formula & case & method & remark & result \\
\hline
Si(111) with an overlayer of SiO$_2$ & added F atom (bonded to 1 Si at 1.61 Å; 1.8 Å into the amorphous SiO2 from the interface) at a Si dangling bond (backed by two O and one Si) with added F (charge 0; 1.6 Å into the amorphous SiO2 from the interface) in a stack & r²SCAN ΔSCF on HSE06 geometries & atoms' shifts narrowly missed their lab check; one small model of the interface & core-level F 1s binding energy (from the valence band maximum of Si, calibrated to one measured line) 686.21 eV \\
amorphous HfO2 with 6.7 F per nm² & F atom (bonded to 4 Hf of the surface) of reacted NF3 (split into NO (with O from the slab, with no bond to the surface) and 3 × F (on Hf)), coverage 0.84 per nm² & r²SCAN ΔSCF on r²SCAN+rVV10 geometries & its lab check passed, but had no case like this; one small patch, and a learned potential made the glass; the surface is metastable, as it has a lower form; other products may be lower & core-level F 1s binding energy (from the vacuum level of the adsorbate-free surface, calibrated to one measured line) 691.27 eV \\
(0001) surface of AlN with three fluorine atoms for every four outermost aluminum atoms & surface F atom (bonded to Al; 0.3 Å below the adsorbate-free surface's top heavy atom) beside intact adsorbed CO, 1.00 nm⁻² coverage & r²SCAN ΔSCF on r²SCAN+rVV10 geometries & its lab check passed, but had no case like this; the slab has an unscreened polarization field; the slab's own field lowers the top's lines by roughly 0.55 eV against the substrate's; a bond of the surface opens & core-level F 1s binding energy (from the vacuum level of the adsorbate-free surface, calibrated to one measured line) 691.11 eV \\
pristine β-Si$_3$N$_4$(0001) & F atom (in F3Si; bonded to Si; one of 2 alike) of reacted SiF4 (split into F3Si (on N and Si) and F (on Si)), 0.67 nm⁻² coverage & r²SCAN ΔSCF on r²SCAN+rVV10 geometries & its lab check passed, but had no case like this; the surface is metastable, as it has a lower form; other products may be lower & core-level F 1s binding energy (from the vacuum level of the adsorbate-free surface, calibrated to one measured line) 693.20 eV \\
OH-terminated α-Al$_2$O$_3$(1$\bar{1}$02) with terminal and bridging OH densities of 4.1 and 4.1 nm⁻², respectively & F atom (bonded to Al of the surface; accepting 2 H bonds from O) of reacted HF (split into F (on Al) and H (on O)), 0.82 nm⁻² coverage & r²SCAN ΔSCF on r²SCAN+rVV10 geometries & its lab check passed, but had no case like this; other products may be lower & core-level F 1s binding energy (from the vacuum level of the adsorbate-free surface, calibrated to one measured line) 689.87 eV \\
fluorinated wurtzite ZnO(10-10), with 11.9 F per nm² & F atom (bonded to 2 Zn of the surface) of reacted MoF6 (split into F5MoO (with O from the slab, on Zn) and F (on Zn)), coverage 0.75 per nm² & r²SCAN ΔSCF on r²SCAN+rVV10 geometries & its lab check passed, but had no case like this; the surface is metastable, as it has a lower form; other products may be lower & core-level F 1s binding energy (from the vacuum level of the adsorbate-free surface, calibrated to one measured line) 691.90 eV \\
H-capped Si(111) with H bonded 1:1 to the top-layer Si atoms & F atom (bonded to Ta; F-Ta 1.84 Å) of intact adsorbed TaF5, 0.87 nm⁻² coverage & PBEsol ΔSCF on r²SCAN+rVV10 geometries & its lab check passed, but had no case like this & core-level F 1s binding energy (from the vacuum level of the adsorbate-free surface, calibrated to one measured line) 691.49 eV \\
Si$_{0.5}$Ge$_{0.5}$(100) surface with OH bound to the Si atom and H to the Ge atom of each dimer, on alternating sides of the row & F atom (in C4F6; bonded to C; F-C 1.39 Å; one of 3 alike) of reacted hexafluorobutadiene (inserted into a surface Ge-Si bond), 0.82 nm⁻² coverage & HSE06 ΔSCF on r²SCAN+rVV10 geometries & its lab check passed, but had no case like this; one random arrangement of the alloy; other products may be lower & core-level F 1s binding energy (from the vacuum level of the adsorbate-free surface, calibrated to one measured line) 691.25 eV \\
bare GaN (10$\bar{1}$0) substrate & F atom (in F5W; bonded to W; F-W 1.83 Å; one of 3 alike) of the adsorbed product of the step WF6 → WF5* + F*, 1.01 nm⁻² coverage & r²SCAN ΔSCF on r²SCAN+rVV10 geometries & its lab check passed, but had no case like this; the product may have lower forms; less sure, as electrons probably drifted into a level that the hole pulls down & core-level F 1s binding energy (from the vacuum level of the adsorbate-free surface, calibrated to one measured line) 690.46 eV \\
α-cristobalite SiO$_2$(101) surface with 4.9 single silanol groups per nm² & F atom (in F4H3N2W; bonded to W) of the adsorbed product of the step O-WF5* + N2H4 → O-WF4(NHNH2)* + HF (earlier: WF6 binds at O-H and loses F as HF), 0.61 nm⁻² coverage & PBEsol ΔSCF on r²SCAN+rVV10 geometries & its lab check passed, but had no case like this; the product may have lower forms; less sure, as electrons probably drifted into a level that the hole pulls down & core-level F 1s binding energy (from the vacuum level of the adsorbate-free surface, calibrated to one measured line) 691.14 eV \\
adsorbate-free Ir(111) & F atom (in F5W; bonded to W; F-W 1.83 Å; one of 2 alike) of the adsorbed product of the step WF6 → WF5* + F*, 0.98 nm⁻² coverage & r²SCAN ΔSCF on r²SCAN+rVV10 geometries & its lab check passed, but had no case like this; the product may have lower forms & core-level F 1s binding energy (from the Fermi level, calibrated to one measured line) 684.42 eV \\
bare h-La$_2$O$_3$(0001) & F atom (bonded to 3 La of the surface) of reacted HF (split into F (on La) and H (on O)), 0.83 nm⁻² coverage & HSE06 ΔSCF on r²SCAN+rVV10 geometries & its lab check passed, but had no case like this; other products may be lower; a little less sure, as it converged slowly & core-level F 1s binding energy (from the vacuum level of the adsorbate-free surface, calibrated to one measured line) 687.92 eV \\